Computed values

At the r²SCAN+rVV10 level, SrCaRu in C2/m shows a nearest-neighbour spacing d(Ru–Ru) of 2.34 Å, a nearest-neighbour Ca–Ru distance of 2.88 Å and a nearest-neighbour Sr–Ru distance of 3.13 Å. At the r2SCAN level, TiTa3C4 in Pm-3m shows a nearest-neighbour Ta–C distance of 2.22 Å and a nearest-neighbour Ti–C distance of 2.22 Å. According to r²SCAN+U, Ti2V2O7 in C2/m has a nearest-neighbour Ti–O distance of 1.77 Å and a nearest-neighbour V–O distance of 1.98 Å. At the r2SCAN level, ZrTa2C3 in Immm shows a nearest-neighbour Ta–C distance of 2.24 Å and a nearest-neighbour Zr–C distance of 2.27 Å. At the r2SCAN level, LaAl3O6 in C2/c shows a nearest-neighbour Al–O distance of 1.72 Å and a nearest-neighbour La–O distance of 2.36 Å. According to r²SCAN+rVV10, Ag2Mg3Br8 in C2/m has a nearest-neighbour Ag–Br distance of 2.60 Å and a nearest-neighbour Mg–Br distance of 2.64 Å. At the r²SCAN+rVV10 level, C5H4N2O7U in P21/c shows a nearest-neighbour U–O distance of 1.77 Å. According to r²SCAN+rVV10, C12H2AgBr2N4 in P-1 has a nearest-neighbour C–H distance of 1.08 Å, a nearest-neighbour C–N distance of 1.16 Å, a nearest-neighbour spacing d(C–C) of 1.37 Å, a nearest-neighbour C–Br distance of 1.89 Å and a nearest-neighbour Ag–N distance of 2.18 Å. According to r²SCAN+rVV10, K8At5Br3 in R-3m has a nearest-neighbour K–Br distance of 3.36 Å and a nearest-neighbour K–At distance of 3.48 Å. At the r2SCAN level, Ba3SrTi4O12 in I4mm shows a nearest-neighbour Ti–O distance of 1.83 Å, a nearest-neighbour Sr–O distance of 2.71 Å and a nearest-neighbour Ba–O distance of 2.78 Å. At the r²SCAN+rVV10 level, HgZnTe2 in I-42d shows a nearest-neighbour Zn–Te distance of 2.63 Å and a nearest-neighbour Hg–Te distance of 2.82 Å. According to r2SCAN, Y6MnGe2S14 in P3 has a nearest-neighbour Ge–S distance of 2.19 Å, a nearest-neighbour Mn–S distance of 2.53 Å and a nearest-neighbour Y–S distance of 2.71 Å. According to r2SCAN, TaCoP in Pnma has a nearest-neighbour Co–P distance of 2.25 Å and a nearest-neighbour Ta–P distance of 2.56 Å. According to r²SCAN+U, YCrTeO6 in P-31c has a nearest-neighbour Te–O distance of 1.93 Å, a nearest-neighbour Cr–O distance of 1.99 Å and a nearest-neighbour Y–O distance of 2.30 Å. According to r²SCAN+rVV10, AgIn2AsTe2 in I-4m2 has a nearest-neighbour In–As distance of 2.66 Å and a nearest-neighbour Ag–Te distance of 2.76 Å. According to r²SCAN+U+rVV10, FeH10C8O12 in P-1 has a nearest-neighbour H–O distance of 0.98 Å, a nearest-neighbour C–O distance of 1.23 Å and a nearest-neighbour Fe–O distance of 2.06 Å. According to r²SCAN+rVV10, Ge4As2Te7 in R-3m has a nearest-neighbour As–Te distance of 2.84 Å and a nearest-neighbour Ge–Te distance of 2.93 Å. According to r²SCAN+rVV10, Sr2CaRh in Cmcm has a nearest-neighbour Ca–Rh distance of 2.82 Å and a nearest-neighbour Sr–Rh distance of 3.13 Å. According to r2SCAN, Ti2GeN in P63/mmc has a nearest-neighbour Ti–N distance of 2.09 Å and a nearest-neighbour Ti–Ge distance of 2.70 Å. According to r²SCAN+U, Ca2MnWO6 in P21/c has a nearest-neighbour W–O distance of 1.92 Å, a nearest-neighbour Mn–O distance of 2.16 Å and a nearest-neighbour Ca–O distance of 2.31 Å. According to r2SCAN, LaRhSi in P213 has a nearest-neighbour Rh–Si distance of 2.32 Å and a nearest-neighbour La–Rh distance of 3.14 Å. According to r2SCAN, Bi2SiO5 in Cmc21 has a nearest-neighbour Si–O distance of 1.61 Å and a nearest-neighbour Bi–O distance of 2.16 Å. At the r²SCAN+rVV10 level, AgCu2Se2 in P-3m1 shows a nearest-neighbour Cu–Se distance of 2.33 Å and a nearest-neighbour Ag–Cu distance of 2.74 Å. At the r2SCAN level, BaSO4 in Pnma shows a nearest-neighbour S–O distance of 1.47 Å and a nearest-neighbour Ba–O distance of 2.78 Å.